germanium-doped Hf0.5Zr0.5O2, orthorhombic, space group Pbcn (No. 60), 3.12% cation-site doping, fully relaxed Zr16Hf15GeO64 supercell, one special quasi-random structure by r2SCAN+rVV10 -> volume per cation site 36.27 Å³
Pca2₁ HfO2 with Al on 6.25% and Nb on 6.25% of the cation sites, stress-free, single Hf28Al2Nb2O64 special quasirandom structure, collective polarization reversal through the Pbcm intermediate with oxygen crossing the cation planes by r2SCAN+rVV10 -> volume per cation site (at the transition state) 31.87 Å³, calculated band gap (at the transition state) 3.62 eV
vacancy-compensated Sr-doped Pca2₁ ZrO2, Sr on 3.12% of cation sites and vacancies on 1.56% of O sites, epitaxial constraint: polar phase (001), biaxial strain +1%, orientation of lowest energy for this phase, 1 SQS, Zr31SrO63 by r2SCAN+rVV10 -> volume per cation site 34.41 Å³, mean in-plane stress (positive if tensile) 2.1 GPa
tetragonal (P42/nmc) Hf0.5Zr0.5O2 with Yb on 12.5% of the cation sites and compensating vacancies on 3.12% of the O sites, stress-free, one quasi-random Hf14Zr14Yb4O62 cell by r2SCAN+rVV10 -> volume per cation site 33.39 Å³
polar orthorhombic (Pca21) HfO2 with Cr on 12.5% of the cation sites and compensating vacancies on 3.12% of the O sites, stress-free, one quasi-random Hf28Cr4O62 cell by r2SCAN+rVV10 -> volume per cation site 32.74 Å³, mean polar displacement of the anions from their fluorite sites 0.206 Å, net spin moment of the cell (from a start with parallel spins) 12 μB
polar orthorhombic (Pca21) HfO2 with Mg on 3.12% of the cation sites and compensating vacancies on 1.56% of the O sites, (111) film at 0% biaxial strain, one quasi-random Hf31MgO63 cell by r2SCAN+rVV10 -> volume per cation site 33.14 Å³, mean polar displacement of the anions from their fluorite sites 0.274 Å, mean in-plane stress (positive if tensile) 0.4 GPa
zinc blende Al0.67Sc0.33N with Si on 6.25% of the cation sites and compensating vacancies on 2.08% of the cation sites, stress-free, one quasi-random Al28Sc16Si3N48 cell by r2SCAN+rVV10 -> volume per cation site 23.13 Å³
wurtzite AlN with 33.3% Sc on the cation sublattice, (0001) film, 0% biaxial strain, Al32Sc16N48 SQS cell, homogeneous polarization switching via the h-BN-like structure by r2SCAN+rVV10 -> volume per cation site (at the transition state) 20.64 Å³, c/a ratio (at the transition state) 1.374, calculated band gap (at the transition state) 1.72 eV
HfO2:Gd (6.25 cat%) in the monoclinic P21/c phase with compensating V_O on 1.56% of sites, epitaxial constraint: polar phase (001), biaxial strain +1%, orientation of lowest energy for this phase, 1 SQS, Hf30Gd2O63 by r2SCAN+rVV10 -> volume per cation site 34.95 Å³, mean in-plane stress (positive if tensile) 2.9 GPa
iron-doped tetragonal ZrO2 (space group P42/nmc) with Fe on 6.25% of its cation sites and compensating vacancies on 1.56% of its O sites, fully relaxed Zr30Fe2O63 supercell, one special quasi-random structure by r2SCAN+rVV10 -> volume per cation site 33.42 Å³, net spin moment of the cell (from a start with parallel spins) 10 μB
polar orthorhombic Hf0.5Zr0.5O2 (Pca2₁) with N on 3.12% of anion sites, charge-compensated by vacancies on 1.56% of O sites, fully relaxed Hf16Zr16O61N2 supercell, one special quasi-random structure by r2SCAN+rVV10 -> volume per cation site 33.61 Å³, mean polar displacement of the anions from their fluorite sites 0.274 Å
wurtzite AlN with 16.7% B on the cation sublattice, (0001) film, +3% biaxial strain, one Al40B8N48 SQS by r2SCAN+rVV10 -> volume per cation site 19.92 Å³, c/a ratio 1.531, mean internal parameter u 0.3856, mean in-plane stress (positive if tensile) 10.7 GPa
Zn and Mo co-doped wurtzite AlN (25% and 8.33% of cation sites, respectively), fully relaxed Al32Zn12Mo4N48 supercell, one special quasi-random structure by r2SCAN+rVV10 -> volume per cation site 22.07 Å³, c/a ratio 1.601, mean internal parameter u 0.3791
Al0.75Sc0.25N with 8.33% cation-site Ga doping in the layered-hexagonal (h-BN-type) phase, layers held planar, εxx = εyy = +1% referred to the wurtzite phase's (0001) plane, one SQS realization, Al32Sc12Ga4N48 by r2SCAN+rVV10 -> volume per cation site 20.47 Å³, c/a ratio 1.370, mean in-plane stress (positive if tensile) -21.3 GPa
layered hexagonal (held flat) AlN with In on 8.33% of the cation sites, clamped to the wurtzite phase's (0001) plane at +2% biaxial strain, one quasi-random Al44In4N48 cell by r2SCAN+rVV10 -> volume per cation site 19.56 Å³, c/a ratio 1.377, mean in-plane stress (positive if tensile) -19.3 GPa
Sn-doped non-polar orthorhombic HfO2 (Pbcn), Sn on 3.12% of cation sites, 1.56% of O sites vacant and uncompensated, fully relaxed Hf31SnO63 supercell, one special quasi-random structure by r2SCAN+rVV10 -> volume per cation site 36.35 Å³
zinc blende ZnO doped with 4.17% Sr on the cation sites, fully relaxed Zn46Sr2O48 supercell, one special quasi-random structure by r2SCAN+rVV10 -> volume per cation site 23.92 Å³
Zn:Hf0.5Zr0.5O2 in the antipolar Pbca phase, 3.12 cation% Zn, with compensating V_O on 1.56% of O sites, fully relaxed Zr16Hf15ZnO63 supercell, one special quasi-random structure by r2SCAN+rVV10 -> volume per cation site 33.28 Å³
Al0.75Sc0.25N with 2.08% cation-site Lu doping in the layered-hexagonal (h-BN-type) phase, layers held planar, fully relaxed Al35Sc12LuN48 supercell, one special quasi-random structure by r2SCAN+rVV10 -> volume per cation site 21.43 Å³, c/a ratio 1.251
ZrO2:Ge (6.25 cat%) in the monoclinic P21/c phase, epitaxial constraint: polar phase (111), biaxial strain +2%, orientation of lowest energy for this phase, 1 SQS, Zr30Ge2O64 by r2SCAN+rVV10 -> volume per cation site 33.85 Å³, mean in-plane stress (positive if tensile) -1.3 GPa
ZrO2:Ti (Pca2₁, Ti on 6.25% of cation sites), (001)-oriented film at +1% epitaxial strain, biaxial, one Zr30Ti2O64 special quasirandom structure, uniform switching through the Pbcm phase, oxygen ions passing through the cation planes by r2SCAN+rVV10 -> volume per cation site (at the transition state) 33.15 Å³, calculated band gap (at the transition state) 3.39 eV
wurtzite Al0.75Sc0.25N with 4.17% B on the cation sublattice, zero stress, single Al34Sc12B2N48 SQS, homogeneous polarization switching via the nonpolar h-BN-like phase by r2SCAN+rVV10 -> volume per cation site (at the transition state) 20.96 Å³, c/a ratio (at the transition state) 1.289, calculated band gap (at the transition state) 1.97 eV
vacancy-compensated Lu-doped Pca2₁ Hf0.5Zr0.5O2, Lu on 6.25% of cation sites and vacancies on 1.56% of O sites, fully relaxed Hf15Zr15Lu2O63 supercell, one special quasi-random structure by r2SCAN+rVV10 -> volume per cation site 33.74 Å³, mean polar displacement of the anions from their fluorite sites 0.273 Å
polar orthorhombic (Pca21) HfO2 with Si on 3.12% of the cation sites and uncompensated vacancies on 3.12% of the O sites, stress-free, one quasi-random Hf31SiO62 cell, uniform polarization reversal with the polar and spacer layers swapping roles by r2SCAN+rVV10 -> volume per cation site (at the transition state) 32.97 Å³, calculated band gap (at the transition state) 1.58 eV